TaN (Fm-3m), free-standing 0.88 nm thick (100) film, 4 atomic layers; RPBE on rescaled r2SCAN geometries (remark: not checked against measurements); excess energy with respect to bulk at 0 K: 0.096 eV atom⁻¹; excess energy normalized by the nominal surface area at 0 K: 0.62 J/m2